Computed values

hexagonal Pd6Cu2Ge [P-62m], (10-10) surface, film 18.8 angstroms in thickness
functional: vdW-DF3-opt2
density of states within about 0.2 eV of the Fermi level: 0.500 states/eV per atom

tetragonal SrTiNiAs2 [I-4m2], (100) surface, film 5.9 angstroms in thickness
functional: DFT-HSE06
density of states within about 0.2 eV of the Fermi level: 0.101 states/eV per atom
largest spin moment on one atom: 0.855 μB

WPd3, (100) surface slab, film thickness ca. 9 Å, {0001} surface in the underlying hexagonal setting
functional: DFT (LDA)
density of states within about 0.2 eV of the Fermi level: 0.841 states/eV per atom

Ta3NbMo2 [P4/mmm]
functional: DFT-HSE06
density of states within about 0.2 eV of the Fermi level: 0.818 states/eV per atom

tetragonal ordered Ta3W0.5Mo0.5 [I4/mmm], (100) surface, film 9.1 angstroms in thickness
functional: r2SCAN+SOC
density of states within about 0.2 eV of the Fermi level: 0.923 states/eV per atom

hexagonal LuAuIn [P-62m], (10-10) surface, film 20.0 angstroms in thickness
functional: DFT-PBEsol
density of states within about 0.2 eV of the Fermi level: 0.407 states/eV per atom

Ba3Ag4Sn2 [C2/m], (010) surface, 7.2 Å film
functional: DFT (LDA)
density of states within about 0.2 eV of the Fermi level: 0.633 states/eV per atom

tetragonal CaRuIrSi2 [I-4m2]
functional: rev-vdW-DF2
density of states within about 0.2 eV of the Fermi level: 0.480 states/eV per atom

monoclinic Hf3Ta2Se10 [C2/m], two-dimensional structure, 2-layer
functional: r2SCAN+D3(BJ)
density of states within about 0.2 eV of the Fermi level: 0.311 states/eV per atom

tetragonal SrCrNiP2 [I-4m2], (100) surface, film 7.6 angstroms in thickness
functional: DFT-HSE06
remark: doubtful
density of states within about 0.2 eV of the Fermi level: 0.402 states/eV per atom

Pt3Ag2 [I4/mmm], (001) surface, 10.1 Å film
functional: DFT (LDA)
density of states within about 0.2 eV of the Fermi level: 1.242 states/eV per atom

tetragonal Ni3CuAl2 [P4/mmm], (110) surface, film 4.1 angstroms in thickness
functional: DFT-PBEsol
density of states within about 0.2 eV of the Fermi level: 0.553 states/eV per atom

tetragonal SrAgCu [I-4m2], (100) surface, film 8.5 angstroms in thickness
functional: DFT-HSE06
density of states within about 0.2 eV of the Fermi level: 0.458 states/eV per atom

monoclinic Ti2TaMo6 [C2/m], (010) surface, film 19.8 angstroms in thickness
functional: DFT-PBEsol
density of states within about 0.2 eV of the Fermi level: 0.904 states/eV per atom

MgYNiCu [F-43m], (110) surface, 9.2 Å film
functional: DFT-r2SCAN
remark: doubtful: the k-mesh, or the interpolation on it, may be too coarse
density of states within about 0.2 eV of the Fermi level: 0.700 states/eV per atom

rhombohedral Hf2GaN [R-3m], (11-20) surface, film 9.5 angstroms in thickness
functional: DFT-r2SCAN
density of states within about 0.2 eV of the Fermi level: 0.381 states/eV per atom

monoclinic La3GaO [C2/m]
functional: r2SCAN+D3(BJ)-ATM
density of states within about 0.2 eV of the Fermi level: 0.772 states/eV per atom

monoclinic iridium monosilicide [P21/c]
functional: BEEF-vdW
density of states within about 0.2 eV of the Fermi level: 0.107 states/eV per atom

tetragonal CaCo2Sn2 [I4/mmm], (101) surface, film 3.9 angstroms in thickness
functional: PBEsol+SOC
density of states within about 0.2 eV of the Fermi level: 1.104 states/eV per atom
largest spin moment on one atom: 1.181 μB
largest orbital moment on one atom, in size: 0.099 μB

Pd4Cu3Ga2, (10-10) surface slab, about 7 Å thick, orientation given in the ordered crystal's axes, with manganese in place of the outermost copper
functional: HISS
density of states within about 0.2 eV of the Fermi level: 0.292 states/eV per atom
largest spin moment on one atom: 4.537 μB

orthorhombic trinickel phosphide [Cmcm], (001) surface, film 16.4 angstroms in thickness
functional: DFT-r2SCAN
density of states within about 0.2 eV of the Fermi level: 0.529 states/eV per atom

CrIr [Cmmm]
functional: HSE03
density of states within about 0.2 eV of the Fermi level: 0.664 states/eV per atom
mean Fermi velocity: 3.790 10⁵ m/s

In2Sn7 [P-31m], (10-10) surface, 9.9 Å film
functional: DFT-HSE06
remark: doubtful: the cells may differ in a second way, such as a distortion that only some of them made, so their differences needn't come from the stated change
density of states within about 0.2 eV of the Fermi level: 0.373 states/eV per atom

monoclinic Zr3Se4 [C2/m], (110) surface, film 10.4 angstroms in thickness
functional: r2SCAN+SOC
density of states within about 0.2 eV of the Fermi level: 0.486 states/eV per atom

monoclinic CoRuP2 [P21/m]
functional: DFT-PBEsol
density of states within about 0.2 eV of the Fermi level: 0.410 states/eV per atom
shear modulus (Hill average): 105.2 GPa
Young's modulus (Hill average): 273.2 GPa
Poisson's ratio (Hill average): 0.298
longitudinal speed of sound in a polycrystal: 6.991 km/s
transverse speed of sound in a polycrystal: 3.747 km/s

Sr4SnP [P4/mmm], (101) surface, 8.7 Å film
functional: MS-B86bl
density of states within about 0.2 eV of the Fermi level: 0.462 states/eV per atom

tetragonal LaY5Al4 [P4/mmm]
functional: r2SCAN+SOC
density of states within about 0.2 eV of the Fermi level: 0.583 states/eV per atom

tetragonal TiVSn [I4/mmm]
functional: DFT-PBEsol
density of states within about 0.2 eV of the Fermi level: 0.662 states/eV per atom
shear modulus (Hill average): 34.67 GPa
Young's modulus (Hill average): 95.61 GPa
elastic constant C11: 145.6 GPa
elastic constant C12: 134.9 GPa
elastic constant C13: 99.20 GPa

tetragonal ordered W0.5Mo0.5 [P4/nmm], (100) surface, film 6.7 angstroms in thickness
functional: DFT-HSE06
density of states within about 0.2 eV of the Fermi level: 0.614 states/eV per atom

Co6PdNi [P3m1]
functional: HSEsol
remark: doubtful: the run may have ended in a false, metastable or unconverged electronic or spin state
density of states within about 0.2 eV of the Fermi level: 0.336 states/eV per atom
spin polarisation near the Fermi level: -39.30 %
largest spin moment on one atom: 2.153 μB

orthorhombic Ru3Ga2Al [Cmmm]
functional: DFT (LDA)
density of states within about 0.2 eV of the Fermi level: 0.847 states/eV per atom

monoclinic Nb2W2Mo3 [C2/m], (001) surface, film 7.0 angstroms in thickness
functional: DFT-r2SCAN
remark: doubtful
density of states within about 0.2 eV of the Fermi level: 0.834 states/eV per atom